Calculated properties

| Formula | Symmetry | Case | Method | Defect formation energy [eV] |
|---|---|---|---|---|
| Ta10Ir2Ga3 | Pnnm, No. 58 | neutral vacant Ga site, Ga-rich | DFT-r2SCAN | 3.27 |
| SmAgTe2 | P3m1 | neutral Te vacancy, Te-rich | r2SCAN+rVV10 | 2.20 |
| silver gallium oxide | P-4m2, No. 115 | neutral vacant Ga site, Ga-rich | DFT-r2SCAN | 8.14 |
| Hf4Au2Zn | I4/mmm | neutral Zn vacancy, Zn-rich | DFT-r2SCAN | 1.88 |